Calculated properties

Task: estimate the r2SCAN+rVV10 result for BNO4 in P2_1/c, No. 14.
Answer: ΔHf -1.2 eV atom⁻¹

Task: estimate the HSE06 hybrid DFT result for Ni3CoO4 in Cmmm, No. 65.
Answer: ΔHf -1.5 eV atom⁻¹

Q: What does HSE06+D3 give for V2MoO7 in P2_1, No. 4?
A: The ΔHf is -2.2 eV atom⁻¹.

Q: What does r2SCAN+rVV10 give for CrZr2AsSe4 in C2/m, No. 12?
A: The ΔHf is -1.2 eV atom⁻¹.

Task: estimate the r2SCAN meta-GGA result for MnCu3AlB in Aem2, No. 39.
Answer: ΔHf 0.1 eV atom⁻¹

Q: What does r2SCAN+U give for CsCu6F18 in P2/m, No. 10?
A: The ΔHf is -1.7 eV atom⁻¹.

Q: What does HSE06+D3 give for BiCo2GaO5 in Pca2_1, No. 29?
A: The ΔHf is -1.5 eV atom⁻¹.

Q: What does r2SCAN meta-GGA give for Ga2HfO5 in P2_1/c, No. 14?
A: The ΔHf is -2.7 eV atom⁻¹.

Task: estimate the r2SCAN+rVV10 result for SiAs2Se7 in P2_1/c, No. 14.
Answer: ΔHf -0.2 eV atom⁻¹

Q: What does r2SCANh give for CoFeO3 in R3c?
A: The ΔHf is -1.6 eV atom⁻¹.

Task: estimate the r2SCAN meta-GGA result for In3Mo4N8 in P6_3/mmc, No. 194.
Answer: ΔHf -0.3 eV atom⁻¹

Q: What does r2SCAN meta-GGA give for Au3AlO4 in Cccm, No. 66?
A: The ΔHf is -1.0 eV atom⁻¹.

Task: estimate the r2SCAN+rVV10 result for CSb3 in P-3m1, No. 164.
Answer: ΔHf 0.0 eV atom⁻¹

Q: What does r2SCAN meta-GGA give for La3Hf4N3 in P2_1/c, No. 14?
A: The ΔHf is -1.1 eV atom⁻¹.

Task: estimate the DFT (PBEsol) result for LiNiN in P-6m2, No. 187.
Answer: ΔHf -0.1 eV atom⁻¹

Task: estimate the r2SCAN meta-GGA result for HfNi2N in Cmcm, No. 63.
Answer: ΔHf -0.4 eV atom⁻¹

Q: What does r2SCAN meta-GGA give for BaHfWO6 in P-1, No. 2?
A: The ΔHf is -3.0 eV atom⁻¹.

Task: estimate the HSEsol result for Ba2Sb2Te5 in P2_12_12_1, No. 19.
Answer: ΔHf -0.9 eV atom⁻¹

Task: estimate the DFT (PBEsol) result for Ti3VN4 in Pm-3m, No. 221.
Answer: ΔHf -1.7 eV atom⁻¹

Q: What does r2SCAN+U give for Al2VO4 in P21/m?
A: The ΔHf is -3.0 eV atom⁻¹.

Task: estimate the r2SCAN+U result for YNiCoO4 in P2_1/m, No. 11.
Answer: ΔHf -2.1 eV atom⁻¹

Q: What does r2SCAN meta-GGA give for KLaGe in Pnma, No. 62?
A: The ΔHf is -0.5 eV atom⁻¹.

Q: What does r2SCAN meta-GGA give for Tc4As3 in Pnma, No. 62?
A: The ΔHf is 0.0 eV atom⁻¹.

Task: estimate the r2SCAN+U result for BaCo2GeO6 in P21.
Answer: ΔHf -1.8 eV atom⁻¹

Q: What does r2SCAN+rVV10 give for La2VTe5 in Pm?
A: The ΔHf is -1.3 eV atom⁻¹.

Task: estimate the HSE06+D3 result for Be3Te8SeO16F12 in P1, No. 1.
Answer: ΔHf -1.7 eV atom⁻¹

Q: What does r2SCAN meta-GGA give for ScInN2 in I4_1/amd, No. 141?
A: The ΔHf is -1.0 eV atom⁻¹.

Q: What does r2SCAN meta-GGA give for SrRu2Si in P21/m?
A: The ΔHf is -0.4 eV atom⁻¹.

Task: estimate the r2SCAN meta-GGA result for KSrRhNbO6 in Fdd2, No. 43.
Answer: ΔHf -2.3 eV atom⁻¹

Q: What does r2SCAN meta-GGA give for Ga2SiN3 in P-3m1, No. 164?
A: The ΔHf is -0.7 eV atom⁻¹.

Q: What does DFT (PBEsol) give for Nb5Fe2Al13 in I4/m?
A: The ΔHf is -0.3 eV atom⁻¹.

Q: What does r2SCAN meta-GGA give for Ba2YO4 in I4/mmm, No. 139?
A: The ΔHf is -2.9 eV atom⁻¹.